Relaxed structures from a DFT study of Ti at the coincidence interface of Ru(0001) with β-Si3N4(0001)

They can include metastable forms and reference structures, such as a clean host or a free molecule. Learned potentials proposed many of the starting structures, and made any amorphous part.

A slab (N96Ru149Si72Ti), relaxed in r2SCAN with the first 67 atoms held:
318
Lattice="13.5215 0 0 -6.7608 11.71 0 0 0 35.77" pbc="T T F"
N 11.282 1.07 15.294
N 2.063 1.39 15.295
N 6.953 1.432 15.294
N 4.525 4.998 15.295
N 0.169 5.326 15.295
N 8.827 5.316 15.28
N -2.257 8.893 15.28
N 2.044 9.211 15.294
N 6.948 9.215 15.28
Si 5.221 1.648 15.429
Si -1.186 2.462 15.429
Si 9.543 3.704 15.356
Si -1.563 5.524 15.421
Si 5.563 6.399 15.421
Si 2.723 7.604 15.429
Si 5.194 9.401 15.356
Si -1.219 10.318 15.356
Si -4.003 11.5 15.421
N 4.496 0.027 15.486
N -2.228 3.9 15.486
N 4.488 7.787 15.486
N 9.013 0.001 16.692
Si 10.805 0.17 16.692
Si 7.971 1.469 16.692
N 8.974 2.833 16.679
N 2.252 3.904 16.69
Si 8.375 6.158 16.708
N -4.508 7.808 16.66
Si -2.761 8.08 16.708
Si 7.904 9.185 16.708
Si 1.502 10.075 16.692
N -0.181 10.261 16.679
N 4.724 10.329 16.679
Si 1.597 2.174 16.758
N -0.166 2.264 16.848
N 4.882 2.631 16.848
Si 4.079 4.202 16.758
Si 1.082 5.337 16.758
N 2.041 6.818 16.848
N -2.109 6.414 16.856
N 6.606 6.427 16.856
N -4.501 10.583 16.856
Ru -3.128 5.488 18.645
Ru 6.313 7.772 18.645
Ru -3.189 10.163 18.645
Ru 2.24 0.791 18.666
Ru -0.457 0.888 18.69
Ru 6.22 3.066 18.69
Ru 9.002 3.11 18.708
Ru 4.955 5.45 18.666
Ru 7.588 5.405 18.734
Ru -0.438 5.472 18.666
Ru -1.716 7.775 18.734
Ru 0.995 7.76 18.69
Ru -0.434 10.147 18.708
Ru -5.877 10.243 18.734
Ru 4.95 10.166 18.708
Ru 4.944 0.763 18.763
Ru 3.578 3.05 18.85
Ru -1.814 3.144 18.763
Ru 0.849 3.183 18.85
Ru 2.329 5.48 18.85
Ru -4.508 7.808 18.815
Ru 3.627 7.806 18.763
Ru 7.614 0.785 18.866
Ru 10.392 0.82 18.866
Ru 2.272 10.108 18.866
N 4.504 0.002 6.5
N -2.253 3.906 6.5
N 4.506 7.806 6.5
N 11.256 1.064 6.7
N 2.05 1.436 6.706
N 6.972 1.412 6.7
N 4.491 4.963 6.706
N 0.216 5.314 6.706
N 8.81 5.338 6.694
N -2.268 8.867 6.694
N 2.051 9.238 6.7
N 6.976 9.219 6.694
Si 2.808 0.046 6.945
Si 5.39 1.449 6.946
Si 12.079 2.415 6.945
Si 9.569 3.949 6.934
Si -1.367 5.352 6.945
Si 5.316 6.315 6.945
Si 2.81 7.849 6.945
Si 5.393 9.256 6.933
Si -1.444 10.219 6.934
Si 10.762 0.188 8.049
Si 7.977 1.423 8.049
Si 8.298 6.202 8.045
Si -2.76 7.992 8.045
Si 7.979 9.23 8.045
Si 1.539 10.103 8.049
N 9.013 0.001 8.077
Si 1.538 2.299 8.058
N 9.059 2.851 8.14
N 2.252 3.905 8.087
Si 4 4.089 8.057
Si 1.219 5.326 8.058
N -4.508 7.808 8.071
N 4.698 10.247 8.14
N -0.239 10.326 8.14
N 4.696 2.44 8.155
N -0.238 2.521 8.155
N -2.063 6.343 8.151
N 6.522 6.423 8.151
N 2.299 6.754 8.155
N -4.462 10.658 8.151
N 4.505 0.001 9.553
N 11.294 1.004 9.569
N 1.979 1.429 9.576
N 7.005 1.475 9.569
Si 5.248 1.623 9.623
Si -1.221 2.451 9.623
Si 9.491 3.737 9.606
N -2.255 3.905 9.553
N 4.533 4.905 9.576
N 8.74 5.333 9.562
N 0.245 5.38 9.576
Si -1.512 5.526 9.621
Si 5.539 6.354 9.621
Si 2.731 7.639 9.623
N 4.507 7.807 9.553
N -2.228 8.809 9.563
N 1.98 9.235 9.569
N 7.006 9.282 9.562
Si 5.249 9.43 9.606
Si -1.222 10.257 9.606
Si -4.031 11.544 9.621
N 9.013 0.001 11.019
Si 10.769 0.186 11.005
Si 7.976 1.429 11.005
Si 1.534 2.293 11.014
N -0.229 2.47 11.05
N 4.736 2.473 11.05
N 9.011 2.868 11.027
N 2.252 3.905 11.025
Si 4.007 4.088 11.014
Si 1.216 5.333 11.014
Si 8.294 6.198 10.998
N -2.024 6.376 11.046
N 6.531 6.372 11.046
N 2.251 6.771 11.05
N -4.508 7.808 11.005
Si -2.755 7.99 10.998
Si 7.979 9.236 10.998
Si 1.534 10.099 11.005
N -0.229 10.276 11.027
N 4.736 10.28 11.027
N -4.511 10.676 11.046
N 8.771 5.327 12.44
N -2.239 8.839 12.44
N 2.007 9.226 12.45
N 6.986 9.258 12.44
N 4.503 0.003 12.497
N 11.289 1.031 12.45
N 2.009 1.422 12.458
N 6.984 1.456 12.45
Si 5.223 1.619 12.501
Si -1.212 2.475 12.501
Si 9.512 3.72 12.467
N -2.252 3.906 12.497
N 4.524 4.935 12.458
N 0.224 5.357 12.458
Si -1.535 5.52 12.497
Si 5.546 6.377 12.497
Si 2.747 7.62 12.501
N 4.506 7.804 12.497
Si 5.224 9.419 12.467
Si -1.218 10.284 12.467
Si -4.014 11.527 12.497
N 9.013 0.001 13.917
Si 10.776 0.182 13.882
Si 7.976 1.437 13.882
Si 1.538 2.287 13.895
N -0.219 2.464 13.943
N 4.736 2.485 13.943
N 9.019 2.868 13.894
N 2.252 3.905 13.923
Si 4.011 4.094 13.895
Si 1.209 5.333 13.895
Si 8.296 6.196 13.873
N -2.031 6.381 13.94
N 6.539 6.376 13.94
N 2.241 6.765 13.943
N -4.508 7.808 13.895
Si -2.754 7.993 13.873
Si 7.975 9.235 13.872
Si 1.528 10.094 13.882
N -0.233 10.283 13.894
N 4.732 10.273 13.894
N -4.511 10.667 13.94
Ru 0.915 1.538 20.806
Ru 3.59 1.502 20.828
Ru 6.286 1.565 20.815
Ru 11.733 1.576 20.816
Ru -0.496 3.942 20.828
Ru 4.969 3.925 20.807
Ru 7.65 3.885 20.795
Ru 10.339 3.917 20.77
Ru 0.873 6.242 20.806
Ru 9.006 6.204 20.804
Ru 3.661 6.261 20.828
Ru -3.116 8.603 20.791
Ru -0.435 8.583 20.796
Ru 2.259 8.562 20.817
Ru 4.986 8.599 20.77
Ru 7.627 8.611 20.791
Ru -1.806 10.896 20.767
Ru 6.303 10.945 20.794
Ru 8.991 1.581 20.889
Ru 2.252 3.901 20.853
Ru -1.829 6.236 20.87
Ru 6.314 6.272 20.871
Ru -4.489 10.911 20.869
Ru 0.894 10.897 20.887
Ru 3.633 10.936 20.888
Ru 2.248 0.772 22.943
Ru 0.882 3.119 22.947
Ru 3.619 3.111 22.947
Ru -0.454 5.471 22.943
Ru 2.256 5.483 22.945
Ru 4.962 5.465 22.942
Ru 7.666 5.46 22.939
Ru 10.346 5.459 22.944
Ru -1.802 7.811 22.947
Ru -3.143 10.142 22.945
Ru 7.655 10.152 22.94
Ru 4.962 0.764 22.962
Ru 7.646 0.775 22.959
Ru 10.368 0.795 22.959
Ru 13.065 0.784 22.951
Ru 6.306 3.116 22.952
Ru 9.012 3.144 22.963
Ru 11.703 3.126 22.962
Ru 0.906 7.809 22.954
Ru 3.617 7.819 22.966
Ru 6.311 7.824 22.953
Ru 9.013 7.805 22.958
Ru -0.47 10.137 22.955
Ru 2.265 10.14 22.959
Ru 4.976 10.14 22.955
Ru 0.902 1.56 25.105
Ru 3.603 1.558 25.104
Ru 6.306 1.56 25.112
Ru 9.012 1.563 25.121
Ru 11.722 1.558 25.113
Ru -0.453 3.904 25.107
Ru 2.253 3.903 25.083
Ru 4.957 3.904 25.108
Ru 7.664 3.901 25.097
Ru 10.358 3.902 25.101
Ru -1.808 6.249 25.104
Ru 0.901 6.239 25.11
Ru 3.605 6.24 25.108
Ru 9.011 6.244 25.124
Ru 6.312 6.252 25.104
Ru -3.15 8.581 25.089
Ru -0.457 8.58 25.113
Ru 2.251 8.58 25.116
Ru 4.965 8.585 25.119
Ru 7.656 8.584 25.089
Ru -4.506 10.92 25.114
Ru -1.804 10.922 25.11
Ru 0.903 10.922 25.117
Ru 3.604 10.925 25.118
Ru 6.311 10.928 25.107
Ru -0.449 0.777 27.24
Ru 2.253 0.778 27.227
Ru 4.956 0.775 27.243
Ru 7.661 0.775 27.241
Ru 10.366 0.775 27.242
Ru 0.901 3.118 27.232
Ru 3.604 3.117 27.232
Ru 6.306 3.116 27.244
Ru 11.719 3.116 27.247
Ru -0.45 5.458 27.232
Ru 2.253 5.461 27.234
Ru 4.955 5.459 27.232
Ru 7.669 5.463 27.245
Ru 10.355 5.464 27.248
Ru -3.155 10.144 27.238
Ru -0.453 10.142 27.243
Ru 2.252 10.142 27.247
Ru 4.959 10.145 27.243
Ru 7.66 10.145 27.236
Ru 9.012 3.127 27.255
Ru -1.814 7.799 27.256
Ru 0.899 7.798 27.25
Ru 3.607 7.8 27.253
Ru 6.319 7.8 27.259
Ru 9.013 7.792 27.262
Ru 0.904 1.563 29.281
Ru 3.601 1.558 29.28
Ru 6.31 1.558 29.288
Ru 9.013 1.56 29.298
Ru 11.718 1.556 29.288
Ru -0.452 3.894 29.278
Ru 2.253 3.895 29.272
Ru 4.955 3.893 29.278
Ru 7.639 3.855 29.291
Ru 10.388 3.857 29.292
Ru -1.756 6.24 29.296
Ru 0.899 6.238 29.288
Ru 3.61 6.24 29.288
Ru 6.259 6.24 29.297
Ru -3.132 8.625 29.294
Ru -0.456 8.582 29.299
Ru 2.251 8.585 29.289
Ru 4.963 8.582 29.3
Ru 7.639 8.625 29.293
Ru -4.509 10.927 29.283
Ru -1.806 10.921 29.288
Ru 0.905 10.921 29.289
Ru 3.6 10.922 29.289
Ru 6.312 10.921 29.288
Ti 9.012 6.246 29.376

A slab (N96Ru150Si72Ti), relaxed in r2SCAN with the first 67 atoms held:
319
Lattice="13.5215 0 0 -6.7608 11.71 0 0 0 35.77" pbc="T T F"
N 11.282 1.07 15.294
N 2.063 1.39 15.295
N 6.953 1.432 15.294
N 4.525 4.998 15.295
N 0.169 5.326 15.295
N 8.827 5.316 15.28
N -2.257 8.893 15.28
N 2.044 9.211 15.294
N 6.948 9.215 15.28
Si 5.221 1.648 15.429
Si -1.186 2.462 15.429
Si 9.543 3.704 15.356
Si -1.563 5.524 15.421
Si 5.563 6.399 15.421
Si 2.723 7.604 15.429
Si 5.194 9.401 15.356
Si -1.219 10.318 15.356
Si -4.003 11.5 15.421
N 4.496 0.027 15.486
N -2.228 3.9 15.486
N 4.488 7.787 15.486
N 9.013 0.001 16.692
Si 10.805 0.17 16.692
Si 7.971 1.469 16.692
N 8.974 2.833 16.679
N 2.252 3.904 16.69
Si 8.375 6.158 16.708
N -4.508 7.808 16.66
Si -2.761 8.08 16.708
Si 7.904 9.185 16.708
Si 1.502 10.075 16.692
N -0.181 10.261 16.679
N 4.724 10.329 16.679
Si 1.597 2.174 16.758
N -0.166 2.264 16.848
N 4.882 2.631 16.848
Si 4.079 4.202 16.758
Si 1.082 5.337 16.758
N 2.041 6.818 16.848
N -2.109 6.414 16.856
N 6.606 6.427 16.856
N -4.501 10.583 16.856
Ru -3.128 5.488 18.645
Ru 6.313 7.772 18.645
Ru -3.189 10.163 18.645
Ru 2.24 0.791 18.666
Ru -0.457 0.888 18.69
Ru 6.22 3.066 18.69
Ru 9.002 3.11 18.708
Ru 4.955 5.45 18.666
Ru 7.588 5.405 18.734
Ru -0.438 5.472 18.666
Ru -1.716 7.775 18.734
Ru 0.995 7.76 18.69
Ru -0.434 10.147 18.708
Ru -5.877 10.243 18.734
Ru 4.95 10.166 18.708
Ru 4.944 0.763 18.763
Ru 3.578 3.05 18.85
Ru -1.814 3.144 18.763
Ru 0.849 3.183 18.85
Ru 2.329 5.48 18.85
Ru -4.508 7.808 18.815
Ru 3.627 7.806 18.763
Ru 7.614 0.785 18.866
Ru 10.392 0.82 18.866
Ru 2.272 10.108 18.866
Ti 6.889 11.341 6.199
N 4.416 0.028 6.494
N 11.263 3.871 6.518
N 4.532 7.815 6.496
Si 5.18 9.536 6.587
Si -4.175 11.485 6.646
N 6.923 1.427 6.709
N 4.514 4.963 6.715
N 0.201 5.274 6.688
N 8.808 5.341 6.686
N -2.261 8.882 6.69
N 2.072 9.222 6.687
N 11.705 0.91 6.755
N 1.571 1.169 6.808
Si 9.561 3.954 6.941
Si -1.377 5.349 6.946
Si 2.849 7.839 6.929
N 6.929 9.577 6.864
Si -1.492 10.272 6.927
Si 5.335 1.417 6.959
Si -1.362 2.459 7.015
Si 5.295 6.345 6.961
N 9.046 0.032 8.001
Si 7.96 1.422 8.032
N 2.25 3.866 8.034
Si 1.22 5.309 8.038
Si 8.284 6.199 8.043
N 9.001 7.803 8.041
Si -2.758 8.009 8.032
Si 1.551 10.111 8.014
Si 10.81 0.156 8.07
Si 1.495 2.273 8.109
N 9.087 2.832 8.128
Si 4.004 4.084 8.052
N -2.07 6.345 8.142
N 6.524 6.454 8.147
N 2.294 6.739 8.133
N -0.239 10.35 8.112
N 4.647 2.421 8.158
Si 8.021 9.243 8.154
N 4.649 10.233 8.166
N -4.424 10.621 8.209
N -0.238 2.643 8.257
N 1.969 9.239 9.547
N 11.297 1.028 9.569
N 1.99 1.422 9.588
N 7.008 1.484 9.559
Si 5.243 1.618 9.622
Si 9.484 3.741 9.611
N 11.249 3.928 9.577
N 4.534 4.9 9.57
N 8.724 5.33 9.554
N 0.247 5.386 9.564
Si -1.51 5.541 9.621
Si 5.531 6.36 9.618
Si 2.717 7.636 9.605
N 4.486 7.791 9.552
N -2.218 8.803 9.555
N 6.99 9.255 9.59
Si 5.224 9.412 9.567
Si -1.207 10.258 9.593
Si -4.004 11.533 9.603
N -2.232 11.708 9.566
Si -1.237 2.49 9.679
N 9.016 0.001 10.997
Si 10.774 0.176 11.002
Si 7.976 1.428 10.998
Si 1.541 2.292 11.023
N 4.738 2.473 11.049
N 9.009 2.869 11.025
N 2.252 3.907 11.012
Si 4.01 4.087 11.01
Si 1.215 5.337 11.007
Si 8.287 6.202 10.996
N -2.021 6.383 11.047
N 6.527 6.37 11.044
N 2.24 6.776 11.042
N -4.508 7.81 10.996
Si -2.752 7.996 10.995
Si 7.977 9.244 11.016
Si 1.535 10.095 10.992
N -0.225 10.273 11.022
N 4.739 10.273 11.017
N -0.226 2.477 11.08
N -4.506 10.679 11.052
N 11.288 1.028 12.449
N 6.986 1.454 12.445
N 8.77 5.329 12.436
N -2.238 8.841 12.438
N 2.009 9.228 12.443
N 4.506 0.004 12.501
N 2.014 1.424 12.465
Si 5.224 1.618 12.5
Si -1.214 2.473 12.52
Si 9.51 3.722 12.468
N -2.253 3.906 12.502
N 4.522 4.936 12.456
N 0.223 5.357 12.454
Si -1.535 5.521 12.497
Si 5.543 6.378 12.495
Si 2.746 7.621 12.493
N 4.505 7.804 12.495
N 6.985 9.259 12.451
Si 5.222 9.421 12.459
Si -1.215 10.286 12.462
Si -4.011 11.525 12.497
N 9.013 0 13.912
Si 10.775 0.178 13.882
Si 7.975 1.436 13.88
Si 1.54 2.289 13.898
N 4.737 2.486 13.943
N 9.017 2.868 13.893
N 2.252 3.907 13.921
Si 4.011 4.095 13.893
Si 1.209 5.335 13.893
Si 8.296 6.197 13.871
N -2.03 6.382 13.939
N 6.538 6.375 13.938
N 2.24 6.767 13.94
N -4.507 7.808 13.893
Si -2.752 7.995 13.871
Si 7.977 9.237 13.877
Si 1.528 10.092 13.878
N -0.232 10.281 13.892
N 4.731 10.271 13.893
N -4.51 10.667 13.943
N -0.217 2.464 13.952
Ru 0.914 1.538 20.807
Ru 3.59 1.502 20.829
Ru 6.286 1.565 20.815
Ru 11.734 1.576 20.816
Ru -0.495 3.942 20.829
Ru 4.968 3.925 20.808
Ru 7.649 3.887 20.795
Ru 10.34 3.92 20.769
Ru 0.873 6.242 20.806
Ru 9.008 6.202 20.791
Ru 3.66 6.261 20.828
Ru -3.118 8.603 20.791
Ru -0.434 8.584 20.795
Ru 2.259 8.562 20.817
Ru 4.985 8.6 20.769
Ru 7.627 8.61 20.791
Ru -1.807 10.896 20.767
Ru 6.304 10.945 20.794
Ru 8.99 1.58 20.888
Ru 2.252 3.902 20.854
Ru -1.828 6.235 20.871
Ru 6.312 6.271 20.871
Ru -4.489 10.912 20.87
Ru 0.894 10.898 20.888
Ru 3.634 10.936 20.889
Ru 2.248 0.774 22.945
Ru 0.883 3.118 22.949
Ru 3.617 3.111 22.948
Ru -0.456 5.472 22.944
Ru 2.256 5.483 22.948
Ru 4.964 5.465 22.944
Ru 7.664 5.462 22.939
Ru 10.348 5.46 22.947
Ru -1.802 7.811 22.94
Ru 6.311 7.824 22.947
Ru -3.144 10.14 22.947
Ru 7.656 10.149 22.94
Ru 4.962 0.764 22.965
Ru 7.645 0.777 22.958
Ru 10.369 0.796 22.958
Ru 13.065 0.784 22.954
Ru 6.306 3.118 22.953
Ru 9.012 3.144 22.954
Ru 11.701 3.128 22.964
Ru 0.906 7.809 22.953
Ru 3.616 7.819 22.965
Ru 9.013 7.807 22.959
Ru -0.471 10.138 22.954
Ru 2.265 10.14 22.957
Ru 4.976 10.14 22.955
Ru 0.903 1.562 25.111
Ru 3.601 1.56 25.109
Ru 6.306 1.563 25.115
Ru 9.011 1.561 25.114
Ru 11.721 1.56 25.116
Ru -0.451 3.904 25.109
Ru 2.252 3.902 25.088
Ru 4.954 3.904 25.111
Ru 7.658 3.904 25.107
Ru 10.361 3.906 25.112
Ru -1.807 6.244 25.115
Ru 0.899 6.24 25.111
Ru 3.606 6.241 25.11
Ru 6.31 6.246 25.114
Ru 9.01 6.243 25.103
Ru -3.155 8.584 25.102
Ru -0.453 8.583 25.107
Ru 2.25 8.58 25.114
Ru 4.961 8.588 25.113
Ru 7.661 8.588 25.103
Ru -4.507 10.924 25.116
Ru -1.806 10.922 25.113
Ru 0.901 10.925 25.115
Ru 3.605 10.928 25.116
Ru 6.311 10.928 25.109
Ru -0.449 0.778 27.248
Ru 2.252 0.778 27.237
Ru 4.955 0.776 27.25
Ru 7.661 0.778 27.24
Ru 10.365 0.777 27.241
Ru 0.9 3.12 27.241
Ru 3.604 3.119 27.241
Ru 6.307 3.121 27.248
Ru 9.011 3.121 27.241
Ru -0.453 5.461 27.237
Ru 2.253 5.462 27.24
Ru 4.956 5.462 27.236
Ru 7.662 5.463 27.239
Ru 10.362 5.464 27.242
Ru -1.807 7.804 27.24
Ru 0.898 7.801 27.249
Ru 6.311 7.805 27.242
Ru -3.157 10.142 27.242
Ru -0.452 10.143 27.241
Ru 2.252 10.145 27.242
Ru 4.958 10.147 27.241
Ru 7.661 10.143 27.24
Ru 11.716 3.121 27.251
Ru 3.606 7.803 27.251
Ru 9.013 7.803 27.253
Ru 0.899 1.562 29.289
Ru 3.604 1.556 29.288
Ru 6.309 1.56 29.288
Ru 9.012 1.558 29.288
Ru 11.718 1.557 29.288
Ru -0.453 3.899 29.288
Ru 2.253 3.9 29.281
Ru 4.953 3.898 29.288
Ru 7.662 3.9 29.287
Ru 10.363 3.902 29.288
Ru -1.804 6.242 29.293
Ru 0.903 6.241 29.288
Ru 3.604 6.242 29.288
Ru 6.307 6.241 29.293
Ru 9.012 6.242 29.29
Ru -3.156 8.584 29.29
Ru -0.454 8.584 29.288
Ru 2.25 8.581 29.288
Ru 4.96 8.585 29.288
Ru 7.66 8.584 29.29
Ru -4.509 10.928 29.294
Ru -1.806 10.923 29.288
Ru 0.901 10.926 29.288
Ru 3.603 10.927 29.289
Ru 6.31 10.924 29.287

A slab (N96Ru150Si72Ti), relaxed in r2SCAN with the first 67 atoms held:
319
Lattice="13.5215 0 0 -6.7608 11.71 0 0 0 35.77" pbc="T T F"
N 11.282 1.07 15.294
N 2.063 1.39 15.295
N 6.953 1.432 15.294
N 4.525 4.998 15.295
N 0.169 5.326 15.295
N 8.827 5.316 15.28
N -2.257 8.893 15.28
N 2.044 9.211 15.294
N 6.948 9.215 15.28
Si 5.221 1.648 15.429
Si -1.186 2.462 15.429
Si 9.543 3.704 15.356
Si -1.563 5.524 15.421
Si 5.563 6.399 15.421
Si 2.723 7.604 15.429
Si 5.194 9.401 15.356
Si -1.219 10.318 15.356
Si -4.003 11.5 15.421
N 4.496 0.027 15.486
N -2.228 3.9 15.486
N 4.488 7.787 15.486
N 9.013 0.001 16.692
Si 10.805 0.17 16.692
Si 7.971 1.469 16.692
N 8.974 2.833 16.679
N 2.252 3.904 16.69
Si 8.375 6.158 16.708
N -4.508 7.808 16.66
Si -2.761 8.08 16.708
Si 7.904 9.185 16.708
Si 1.502 10.075 16.692
N -0.181 10.261 16.679
N 4.724 10.329 16.679
Si 1.597 2.174 16.758
N -0.166 2.264 16.848
N 4.882 2.631 16.848
Si 4.079 4.202 16.758
Si 1.082 5.337 16.758
N 2.041 6.818 16.848
N -2.109 6.414 16.856
N 6.606 6.427 16.856
N -4.501 10.583 16.856
Ru -3.128 5.488 18.645
Ru 6.313 7.772 18.645
Ru -3.189 10.163 18.645
Ru 2.24 0.791 18.666
Ru -0.457 0.888 18.69
Ru 6.22 3.066 18.69
Ru 9.002 3.11 18.708
Ru 4.955 5.45 18.666
Ru 7.588 5.405 18.734
Ru -0.438 5.472 18.666
Ru -1.716 7.775 18.734
Ru 0.995 7.76 18.69
Ru -0.434 10.147 18.708
Ru -5.877 10.243 18.734
Ru 4.95 10.166 18.708
Ru 4.944 0.763 18.763
Ru 3.578 3.05 18.85
Ru -1.814 3.144 18.763
Ru 0.849 3.183 18.85
Ru 2.329 5.48 18.85
Ru -4.508 7.808 18.815
Ru 3.627 7.806 18.763
Ru 7.614 0.785 18.866
Ru 10.392 0.82 18.866
Ru 2.272 10.108 18.866
Ti 0.277 8.164 6.364
N -2.226 3.923 6.517
N 4.498 7.82 6.489
N -2.245 11.631 6.487
Si 2.689 7.546 6.592
Si -1.143 10.159 6.612
N 11.257 1.067 6.694
N 2.057 1.393 6.715
N 6.952 1.391 6.705
N 4.487 4.991 6.696
N 8.844 5.35 6.678
N 6.964 9.248 6.701
N 0.124 5.756 6.764
N -1.873 8.606 6.777
Si 5.362 1.383 6.939
Si 9.574 3.949 6.933
Si 5.309 6.35 6.927
N 1.864 9.078 6.853
Si 5.377 9.228 6.948
Si 2.852 0.017 6.954
Si 12.079 2.413 6.954
Si -1.448 5.406 7.007
Si 7.964 1.424 8.04
Si 1.546 2.287 8.043
N 2.209 3.92 8.016
Si 3.985 4.096 8.025
Si 8.304 6.21 8.03
N -4.494 7.824 8.03
Si 7.974 9.238 8.041
N 9.029 0.013 8.062
Si 10.779 0.184 8.05
N 4.676 2.429 8.128
N -0.236 2.557 8.145
N 9.056 2.852 8.13
Si 1.215 5.382 8.077
N 6.531 6.422 8.132
Si -2.742 7.973 8.091
N 4.669 10.237 8.137
N -2.169 6.293 8.248
N 2.308 6.741 8.173
Si 1.544 10.145 8.152
N -0.214 10.29 8.169
N -4.426 10.626 8.153
N 4.511 0.011 9.549
N 4.528 7.799 9.549
N 11.308 0.996 9.565
N 1.976 1.427 9.567
N 7.005 1.48 9.562
Si 5.242 1.63 9.608
Si -1.22 2.449 9.629
Si 9.477 3.735 9.607
N 11.255 3.883 9.574
N 4.53 4.895 9.556
N 8.73 5.332 9.553
N 0.221 5.372 9.579
Si 5.545 6.344 9.604
Si 2.755 7.632 9.584
N -2.237 8.815 9.575
N 2.023 9.244 9.598
N 7.006 9.289 9.559
Si 5.244 9.421 9.603
Si -1.221 10.26 9.579
Si -4.017 11.539 9.616
Si -1.538 5.499 9.673
N 9.013 0.002 11.014
Si 10.771 0.18 11.004
Si 7.971 1.428 11.003
Si 1.536 2.293 11.008
N -0.227 2.469 11.049
N 4.736 2.476 11.042
N 9.004 2.868 11.027
N 2.251 3.907 11.005
Si 4.008 4.089 11.001
Si 1.22 5.342 11.011
Si 8.288 6.195 10.994
N 6.529 6.361 11.038
N 2.252 6.779 11.038
N 9.008 7.806 10.996
Si -2.761 7.994 11.01
Si 7.977 9.24 10.995
Si 1.532 10.095 11.024
N -0.233 10.272 11.024
N 4.738 10.277 11.025
N -4.508 10.677 11.044
N -2.034 6.375 11.077
N 11.289 1.03 12.447
N 6.981 1.456 12.448
N 8.77 5.327 12.437
N -2.243 8.841 12.446
N 6.987 9.258 12.438
N 4.502 0.004 12.495
N 2.01 1.424 12.454
Si 5.22 1.62 12.495
Si -1.211 2.473 12.502
Si 9.511 3.72 12.467
N -2.25 3.905 12.502
N 4.522 4.934 12.451
N 0.227 5.358 12.458
Si -1.533 5.519 12.515
Si 5.543 6.376 12.49
Si 2.746 7.618 12.493
N 4.506 7.804 12.495
N 2.007 9.225 12.461
Si 5.224 9.417 12.466
Si -1.217 10.286 12.463
Si -4.013 11.527 12.495
N 9.012 0.002 13.915
Si 10.775 0.181 13.882
Si 7.974 1.437 13.881
Si 1.539 2.287 13.893
N -0.218 2.463 13.943
N 4.736 2.485 13.94
N 9.018 2.868 13.893
N 2.253 3.905 13.919
Si 4.012 4.095 13.891
Si 1.212 5.334 13.895
Si 8.294 6.194 13.871
N -2.032 6.383 13.948
N 6.537 6.374 13.936
N 2.243 6.765 13.942
N 9.012 7.807 13.893
Si -2.756 7.994 13.876
Si 7.975 9.236 13.871
Si 1.525 10.094 13.887
N -0.235 10.284 13.894
N 4.733 10.273 13.893
N -4.512 10.668 13.938
Ru 0.914 1.538 20.807
Ru 3.59 1.502 20.829
Ru 6.286 1.565 20.815
Ru 11.734 1.575 20.816
Ru -0.495 3.942 20.829
Ru 4.968 3.925 20.808
Ru 7.649 3.887 20.795
Ru 10.34 3.919 20.769
Ru 0.873 6.241 20.806
Ru 9.008 6.202 20.791
Ru 3.661 6.26 20.828
Ru -3.117 8.603 20.791
Ru -0.434 8.584 20.795
Ru 2.259 8.562 20.817
Ru 4.985 8.6 20.769
Ru 7.627 8.61 20.791
Ru -1.807 10.896 20.767
Ru 6.304 10.945 20.794
Ru 8.99 1.58 20.888
Ru 2.252 3.901 20.854
Ru -1.828 6.234 20.871
Ru 6.312 6.27 20.871
Ru -4.489 10.912 20.87
Ru 0.894 10.897 20.888
Ru 3.634 10.936 20.889
Ru 2.248 0.773 22.944
Ru 0.883 3.117 22.949
Ru 3.617 3.11 22.948
Ru -0.456 5.471 22.944
Ru 2.256 5.482 22.948
Ru 4.964 5.465 22.944
Ru 7.664 5.461 22.939
Ru 10.348 5.459 22.947
Ru -1.802 7.811 22.94
Ru 6.312 7.824 22.947
Ru -3.144 10.139 22.947
Ru 7.656 10.149 22.94
Ru 4.962 0.764 22.965
Ru 7.645 0.776 22.958
Ru 10.369 0.795 22.958
Ru 13.065 0.783 22.954
Ru 6.306 3.117 22.953
Ru 9.012 3.144 22.954
Ru 11.701 3.127 22.964
Ru 0.906 7.808 22.953
Ru 3.616 7.818 22.965
Ru 9.013 7.806 22.959
Ru -0.471 10.137 22.954
Ru 2.265 10.14 22.957
Ru 4.976 10.14 22.955
Ru 0.903 1.56 25.111
Ru 3.601 1.559 25.109
Ru 6.306 1.562 25.114
Ru 9.012 1.56 25.114
Ru 11.722 1.559 25.115
Ru -0.45 3.903 25.109
Ru 2.252 3.901 25.088
Ru 4.954 3.902 25.111
Ru 7.659 3.903 25.107
Ru 10.362 3.905 25.112
Ru -1.807 6.243 25.115
Ru 0.899 6.239 25.111
Ru 3.606 6.24 25.11
Ru 6.31 6.245 25.114
Ru 9.01 6.242 25.103
Ru -3.154 8.583 25.102
Ru -0.453 8.582 25.107
Ru 2.251 8.579 25.114
Ru 4.961 8.587 25.113
Ru 7.661 8.587 25.102
Ru -4.507 10.923 25.116
Ru -1.806 10.921 25.113
Ru 0.901 10.924 25.115
Ru 3.605 10.927 25.115
Ru 6.312 10.927 25.109
Ru -0.449 0.777 27.248
Ru 2.253 0.777 27.237
Ru 4.955 0.775 27.25
Ru 7.661 0.776 27.24
Ru 10.365 0.776 27.241
Ru 0.9 3.119 27.241
Ru 3.604 3.117 27.241
Ru 6.307 3.12 27.248
Ru 9.011 3.12 27.241
Ru -0.452 5.46 27.237
Ru 2.253 5.46 27.24
Ru 4.956 5.46 27.236
Ru 7.662 5.462 27.239
Ru 10.363 5.463 27.242
Ru -1.806 7.803 27.24
Ru 0.898 7.8 27.249
Ru 6.311 7.804 27.242
Ru -3.157 10.141 27.242
Ru -0.452 10.142 27.241
Ru 2.252 10.144 27.241
Ru 4.958 10.146 27.241
Ru 7.661 10.142 27.24
Ru 11.717 3.12 27.251
Ru 3.606 7.802 27.251
Ru 9.013 7.802 27.253
Ru 0.899 1.56 29.289
Ru 3.605 1.555 29.288
Ru 6.309 1.559 29.288
Ru 9.012 1.556 29.288
Ru 11.719 1.555 29.288
Ru -0.453 3.898 29.288
Ru 2.253 3.898 29.281
Ru 4.953 3.896 29.288
Ru 7.662 3.899 29.287
Ru 10.364 3.901 29.287
Ru -1.803 6.24 29.293
Ru 0.904 6.239 29.288
Ru 3.604 6.241 29.288
Ru 6.307 6.24 29.293
Ru 9.012 6.24 29.29
Ru -3.156 8.582 29.29
Ru -0.454 8.583 29.288
Ru 2.25 8.58 29.288
Ru 4.96 8.584 29.288
Ru 7.661 8.582 29.29
Ru -4.509 10.926 29.294
Ru -1.805 10.922 29.288
Ru 0.901 10.925 29.288
Ru 3.603 10.926 29.289
Ru 6.31 10.922 29.287
